Simulation summary

NbSbF10 (P-1) was studied in r2SCAN + spin-orbit coupling, where its spin-orbit-induced spin splitting in the valence band equals 0.00 meV, its linear spin-splitting coefficient for holes equals 0.00 eV Å, its conduction-band spin splitting Δc equals 0.00 meV and its CB spin-splitting coefficient α equals 0.00 eV Å.